DFT results

Rb2PBr5 in I4mm, no. 107 / HSE06 / theoretical direct band gap: 3.357 eV
Li6NCl3 in P-3m1, Se substituting for Cl (site 1 of 2), 1 in 12 / MS2 (remark: doubtful: the moment doesn't fit the electron count, so bands are partly filled on this k-mesh) / theoretical widest band gap in the vicinity of the Fermi level: 2.826 eV / theoretical HOMO-LUMO gap: 0.000 eV
In6Zr5Y(001) surface in Immm, no. 71, 13.4 Å thick layer / HSE06 / theoretical bandgap energy: 0.00 eV
InPd2Pu2(100) surface in P4/mbm, no. 127, 7.4 Å thick layer / PBEsol (remark: not the ground state) / γ_surf: 1.38 J m⁻²